DFT results

Within PBEsol, Si: the Si(001) surface with 3 N and 2 H added, structure 66cdfc is found to have an energy relative to the starting structure of -2.76 eV.
GaN: GaN with 1 O and 3 H added, and 1 Ga and 1 N removed, in charge state +1, structure 9ed59a was studied in PBEsol, where its energy relative to the starting structure equals -3.16 eV.
Within PBEsol, HfO2: polar orthorhombic HfO2 with 1 C and 1 Zr added, and 1 Hf and 2 O removed, in charge state +2, structure 678daa is found to have an energy relative to the starting structure of 0.11 eV.
Within PBEsol, SiO2: α-quartz with 1 F, 2 Ge and 2 O added, and 2 Si removed, in charge state −1, structure 6d850d is found to have an energy relative to the starting structure of -1.14 eV.